First-principles data

formula & case & theory & remark & electric quadrupole coupling constant C_Q of the O-17 nucleus [MHz] \\
\hline
amorphous InGaZnO4 of low density (5.53 g/cm³) & O atom (bonded to 3 In; 2.94 Å from the defect) at an O vacancy holding two H (charge 0; as two H on metals; the missing O was bonded to 3 In and 1 Ga; nearest metals Ga at 1.9 Å, In at 2.3 Å, In at 2.4 Å, In at 2.8 Å and In at 3.6 Å) & LAK on r²SCAN geometries & such values missed their lab check; a learned potential made the glass; includes a lasting rearrangement of the glass & 5.11 \\